Simulation summary

1. orthorhombic Fe4Zr2ScGe4 (Immm, orthorhombic): r²SCAN resistivity times mean free path along worst axis 48.9 ×10⁻¹⁶ Ω m²
2. monoclinic Sn3Pd2Ba (C2/m, monoclinic): r²SCAN nearest neighbours (Pd–Sn) 2.70 Å, nearest neighbours (Ba–Pd) 3.36 Å, nearest neighbours (Ba–Sn) 3.48 Å